DFT results

Pb3SSeTe (P21/m, monoclinic)
functional: r2SCAN meta-GGA
formation enthalpy: -0.55 eV atom⁻¹

Y5GaAl4(110) (P4/mmm, tetragonal), t_film = 10.1 Å
functional: HSE12s
WF: 3.32 eV

SmNi2Si2(100) (I4/mmm, tetragonal), t_film = 4.0 Å
functional: PET-OMat-S (machine-learned potential)
surface energy: 1.56 J m⁻²

LaPtPdIn (P-6m2, hexagonal), Au dopant on a Pt site, 1-in-8 replacement
functional: SevenNet-0 (machine-learned potential)
substitution energy: 0.42 eV

Zr5Sn3C (P63/mcm), Pb substituting for Sn, 1 in 12
functional: DFT-LDA
density of states N(E) averaged over approximately E_F ± 0.4 eV: 0.571 states/eV per atom

In2Al6AsSb7 (P3m1, trigonal)
functional: HSE06 hybrid DFT
calculated widest gap in the density of states around E_F: 0.604 eV
calculated ε(lowest unoccupied) − ε(highest occupied): 0.604 eV

Ni5AuIn2 (I4/mmm, tetragonal)
functional: HSE06 hybrid DFT
density of states N(E) averaged over approximately E_F ± 0.4 eV: 0.241 states/eV per atom
near-E_F spin polarization: 5.56 %
largest local spin magnetic moment μ_spin: 0.839 Bohr magnetons

BaCo2F6(11-20) (P-31m, trigonal), t_film = 5.3 Å
functional: HISS
largest local spin magnetic moment μ_spin: 2.668 Bohr magnetons

Ga6Al2N5P3 (Pm, monoclinic), C dopant on a P site (site 1 of 3), 1-in-6 replacement
functional: r2SCAN meta-GGA
cell parameter a: 5.913 angstrom
unit cell dimension b: 3.318 angstrom
cell parameter along the c axis: 11.12 angstrom
mean dopant–neighbour distance over the 4 closest atoms: 2.007 angstrom
per-atom volume change ΔV/V_0: -3.384 %

Mg2HfZrN4 (P2/m, monoclinic), Li dopant on a Mg site (site 1 of 2), 1-in-8 replacement
functional: r2SCAN meta-GGA
calculated widest gap in the density of states around E_F: 1.633 eV
calculated ε(lowest unoccupied) − ε(highest occupied): 0.000 eV

monoclinic AlNbO4(110), t_film = 7.2 Å
functional: rVV10
EA: 3.38 eV

Cs2AuAs (Cmcm, orthorhombic)
functional: HSE06 hybrid DFT
calculated widest gap in the density of states around E_F: 1.452 eV
calculated ε(lowest unoccupied) − ε(highest occupied): 1.452 eV

CoCr2Se4(110) (C2/m, monoclinic), t_film = 10.2 Å
functional: r2SCAN meta-GGA
average nearest-neighbor distance: 2.433 angstrom
slab thickness between the outermost nuclei: 9.429 angstrom
smallest interatomic separation: 2.392 angstrom

La4Cu2O(100) (I4/mmm, tetragonal), t_film = 9.8 Å
functional: r²SCAN+rVV10
density of states N(E) averaged over approximately E_F ± 0.2 eV: 0.925 states/eV per atom

V7Sn(100) (I4/mmm, tetragonal), t_film = 4.3 Å
functional: DFT-LDA
WF: 4.69 eV

ZrPt2Si2 (Fmmm, orthorhombic)
functional: DFT-LDA
calculated band gap E_g: 0.00 eV

L21 MnRh2Al(110), t_film = 6.3 Å
functional: PET-OMat-S (machine-learned potential)
surface energy: 1.95 J m⁻²

NaSnBr3, S dopant on a Br site (next to 3 Na and 3 Sn) in a sheet, 1-in-12 replacement
functional: PET-MAD-S 1.6 (machine-learned potential)
substitution energy: 1.72 eV

LaI3 (Cmcm), sheet, 2 layers
functional: DFT-LDA
EA: 4.32 eV

InBiS2(010) (C2/m, monoclinic), t_film = 9.3 Å
functional: DFT (PBEsol)
WF: 4.65 eV

In3Ga4Sb7 (I-4m2, tetragonal), neutral vacancy on the Sb sublattice (site 2 of 4), 28-atom supercell
functional: HSE06 hybrid DFT
calculated ε(lowest unoccupied) − ε(highest occupied): 0.000 eV

Sr2OTe (Cmcm), (110) surface, 8.1 Å film
functional: HSE06 hybrid DFT
surface energy: 0.57 J m⁻²

Co5Cu2 (R-3m), (11-20) surface, 6.2 Å film
functional: BEEF-vdW
total magnetic moment per atom: 1.24 Bohr magnetons per atom

Rb2MnCl5Br (I4mm, tetragonal), neutral Cl-on-Br antisite defect, 36-atom supercell
functional: DFT (PBEsol)
calculated widest gap in the density of states around E_F: 1.004 eV
calculated ε(lowest unoccupied) − ε(highest occupied): 1.004 eV